migration of one CH3CH(CH2)CH3 group from surface-bound Al(CH3CH(CH2)CH3)3F to surface-bound TiF3 to produce Al(CH3CH(CH2)CH3)2F* and Ti(CH3CH(CH2)CH3)F3* on the Al-terminated Al3Ti(110) slab by r2SCAN+rVV10//rev-vdW-DF2 (remark: the same calculation in rev-vdW-DF2 missed its lab check; may include the slab's own magnetism; the barrier may be too low, as DFT didn't follow the whole path) → ΔE‡ from the separately adsorbed reactants 0.42 eV
Si–Si bond scission in SiH(GeH3)(SiH3)-SiH3 (SiGe cluster model) by aqueous F⁻, plus 3 explicit H2O, etchant conc. 1 M, proceeding associatively by LC-ωPBE-D3(BJ)/SMD//B3LYP-D4 (remark: this method missed its lab check; the change with temperature is unreliable) → log10(k_Eyring/s⁻¹) per bond at 80 °C with 1 mol/L etchant -8.2
stepped silicon (001)-(2×1) surface, rebonded SB edge structure, all other surface sites capped by H, reaction NH3(g) → NH2* + H* (dissociative adsorption) at two neighbouring rebonded atoms at a step's foot (bare Si and bare Si), 4.73 nm² slab cell by rev-vdW-DF2//r2SCAN+rVV10 (remark: not checked against measurements) → adsorption energy of the reactant before it reacts (negative values mean binding) -1.42 eV, reaction energy from separated reactants to product -2.49 eV
(0001) face of graphite, one impact of a neutral 5 eV Ar atom, polar angle of incidence 60°, impact parameters of 1.62 Å and 0.99 Å with respect to two first-layer C atoms, surface temperature 0 K, depth counted downward from the top host atom by r2SCAN molecular dynamics (remark: one trajectory, not a mean) → depth coordinate of the projectile at time 88.4 fs -2.38 Å, depth coordinate of the projectile at time 104 fs -2.58 Å, depth coordinate of the projectile at time 119.6 fs -2.81 Å, depth coordinate of the projectile at time 150.7 fs -3.33 Å, depth coordinate of the projectile at time 166.3 fs -3.60 Å
amorphous phase of Zr2Al2O7, one He atom, at the bottleneck of one simulation cell, within a ring of 3 Al, 1 Zr and 4 O, centered 1.66 Å from the nearest atom of the unperturbed glass, shortest contact He···O 1.97 Å by rev-vdW-DF2 on r2SCAN+rVV10 geometries (remark: not checked against measurements; a learned potential made the glass) → energy barrier for permeation from the gas phase to the highest saddle point on the most favourable path through the glass 2.00 eV, diffusion energy barrier ΔE_diff (top of the easiest pathway through the glass, with the lowest-energy site as zero) 1.80 eV
AbA-BcB-CaC-AbA stacked 4-layer MoSe2, bottom-up stacking notation, uppercase anions, clamped-ion calculation in an external out-of-plane field D/ε0 (up is positive), top-minus-bottom vacuum potential difference with the external ramp removed by r2SCAN+rVV10 (remark: not checked against measurements) → step in electrostatic potential at an applied E-field of 2 V nm⁻¹ 4321.5 mV
Lu-substituted wurtzite Al0.83Sc0.17N (8.33% cation-site substitution), 0 GPa, one Al36Sc8Lu4N48 quasirandom supercell, spatially uniform +P to −P switching through P6_3/mmc by HSE06 on r2SCAN+rVV10 geometries → calculated electronic band gap (at the transition state) 3.13 eV
Al3Sc (Pm-3m), Hf on Al's site at the coherent twin boundary on (111) by DFT (r2SCAN) → local magnetic moment on Hf in the site adjacent to the fault plane 0.51 μB
hexagonal TaSi2 (tantalum disilicide) (P6_222, no. 180), missing tantalum atom by RPBE + dilute-defect thermodynamics with r2SCAN vibrations (remark: the same calculation in r2SCAN missed its lab check on diffusion in compounds) → base-10 logarithm of the equilibrium number of defects per lattice site at 400 °C in the stoichiometric compound -13.1, log10 of the equilibrium defect concentration per lattice site at 400 °C with 0.2 at.% excess Si -2.5, log10 of the equilibrium defect concentration per lattice site at 400 °C with 0.2 at.% excess Ta -25.6
polar orthorhombic (Pca21) Hf0.25Zr0.75O2, stress-free, one quasi-random Zr24Hf8O64 cell, uniform polarization reversal with the polar and spacer layers swapping roles by r2SCAN+rVV10 → anion switching displacement relative to the cations (mean) 0.575 Å, mean effective charge of an anion over its switching displacement -1.96 e
InGaZnO4 (amorphous), In atom (bonded to 6 O; 3.94 Å from the defect) at interstitial H (charge -1; as H on metal; nearest metals Ga at 1.6 Å, Zn at 1.8 Å, Zn at 2.9 Å, Ga at 3.1 Å and Zn at 3.5 Å) by HSE06 on r2SCAN geometries (remark: such values missed their lab check, which had only other elements; a learned potential made the glass; usually not the lowest form at this charge; includes a lasting rearrangement of the glass) → ¹¹⁵In NQCC (C_Q) -220 MHz
m-HfO2(-111) fluorinated to 18.3 F atoms/nm², one impact of a neutral 25 eV H atom, incident along the normal, on a line that passes 1.14 Å from F 1.0 Å above the top and 1.30 Å from Hf 0.5 Å below the top, slab at 0 K, at the moment of the greatest force on the projectile by r2SCAN molecular dynamics (remark: the slab is thin for this impact; one trajectory, not a mean) → projectile depth below the topmost host atom (negative if above) 4.99 Å
layered hexagonal (held flat) Al0.75Sc0.25N with compensating vacancies on 4.17% of the cation sites and compensating vacancies on 4.17% of the N sites, stress-free, one quasi-random Al34Sc12N46 cell by DFT (r2SCAN) (remark: not checked against measurements) → relative energy with respect to the wurtzite phase 76.3 meV per formula unit
gas-phase dissociative electron attachment e⁻ + InH(NMe3) → InH⁻ + NMe3 by B2GP-PLYP-D3(BJ)//ωB97X-D3(BJ) (remark: not checked against measurements) → thermochemical threshold at 0 K 0.36 eV
hole-induced peroxide defect (self-trapped holes, net charge +2) in amorphous In-Ga-Zn oxide of atomic ratio In:Ga:Zn = 1:2:1, on atoms within a few Å of an O site at the VBM, initially bonded to Ga (1.78 Å), Zn (1.96 Å) and In (2.02 Å) by HSE06 (relaxed in HSE06) (remark: a learned potential made the glass; not checked against measurements, and a related check on crystals missed; one site in one model; includes a lasting rearrangement of the glass) → defect correlation energy U_eff -0.66 eV
zinc-blende AlP (F-43m), W on Al's site, charge +1, 2 unpaired electrons, no free-carrier scattering, 1e20 defects/cm³ by PBEsol (partly with r2SCAN force constants) + T-matrix and Boltzmann transport (remark: the same calculation in r2SCAN missed its lab check on dopants that give free carriers; leaves out scattering by the defect's spin or reorientation) → phonon thermal conductivity at 300 K with the defect's mass mismatch but unchanged force constants 33.8 W m⁻¹ K⁻¹